First-principles data

| crystal | symmetry | method | optical dielectric constant ε∞ (PBEsol) |
|---|---|---|---|
| CrTlCl3 | C2/c, No. 15 | PBEsol, on the structure from r²SCAN+U | 4.78 |
| Mg3CdS4 | Pmn21 | PBEsol, on the structure from HSE06 | 4.56 |
| WNBr3 | Pmc21, No. 26 | PBEsol, on the structure from r²SCAN+rVV10 | 6.31 |